First-principles data

Calculations on mercury magnesium sulfide (HgMgS2) [P63mc] with DFT-LDA (remark: without LO-TO splitting) yield a highest zone-center phonon frequency of 384 cm⁻¹.
With PBE0@PBE, we obtain for Mg2SnSiN4 [C2] a theoretical band gap of 4.12 eV.
Calculations on WMoIrPt intermetallic [Pmm2] (-2% uniaxial strain along [001]) with MACE-MPA-0 (machine-learned potential) yield a volume of 15.0 Å³ per atom.
Calculations on RuNi intermetallic [R-3m] (-1.6% biaxial strain in the (0001) plane) with SCAN yield a density of states within about 0.2 eV of the Fermi level of 1.038 states/eV per atom and a mean Fermi velocity of 4.388 10⁵ m/s.
With DFT-LDA, we obtain for MgCd2Zn3O6 [P3m1] (+2% biaxial strain in the (0001) plane) a volume of 12.8 Å³ per atom.
With GGA-PBE, we obtain for Ti2GaAl [Pmmm] a density of states within about 0.2 eV of the Fermi level of 0.838 states/eV per atom, a shear modulus (Hill average) of 70.07 GPa and a Young's modulus (Hill average) of 175.3 GPa.
With DFT-LDA, we obtain for indium gallium sulfide (InGaS2) [R3m] a mean electron effective mass of 0.14 electron masses.
With SevenNet-0+D3(BJ) (machine-learned potential), we obtain for SrPbHf2O6 [P4/mmm] a lowest optical phonon at the zone centre (negative if imaginary) of -95.39 cm⁻¹.